DFT results

## TiMoCoAu in #99, +1.6% biaxial strain in the (001) plane
PBE results
calculated energy band gap: 0.0 eV

## Pb3SnTi2O9 in #25
PBEsol results
calculated energy band gap: 2.0 eV

## Al2InGaO6 in #164, +0.8% biaxial strain in the (0001) plane
PBE results
calculated energy band gap: 2.4 eV

## GaAlNP in #156
revTPSS results
calculated energy band gap: 0.0 eV

## Sr2ZrSnO6 in I4/m, +1.5% biaxial strain in the (001) plane
HSE06@PBE results
calculated energy band gap: 5.8 eV

## Cd2Zn3S5 in #160, +1.2% biaxial strain in the (0001) plane
PBEsol results
calculated energy band gap: 1.4 eV

## pyrite-type SnO2 in #205, +2% biaxial strain in the (111) plane
PBE0@PBE results
calculated energy band gap: 2.1 eV
measured: SnO2 (P42/mnm): band gap = 3.6 eV (n-type)

## ilmenite NaSbO3
PBE0@PBE results
calculated energy band gap: 5.0 eV
measured: band gap = 3.6 eV (ilmenite)

## InGa3Se4 in #156, -1% biaxial strain in the (0001) plane
HSE06@PBE results
calculated energy band gap: 1.5 eV

## tetragonal PbTiO3, -2% biaxial strain in the (001) plane
r2SCANh results
calculated energy band gap: 3.1 eV

## AgScNb2O7 in #119, at 2.5 GPa
rVV10 results
calculated energy band gap: 0.7 eV

## NiCl2, two-dimensional crystal
rVV10 results
calculated energy band gap: 1.2 eV